Calculated properties

SevenNet-0 (machine-learned potential) run on Ni2CoSi6 (Immm, #71), (001) biaxial strain, ε = +1.5% finished: elastic strain energy = 2.208 meV atom⁻¹, mean in-plane normal stress in the tension-positive convention = 1.826 GPa
r2SCAN run on Hf2CaBaO6 (Pmm2, #25) finished: calculated minimum direct band gap = 4.379 eV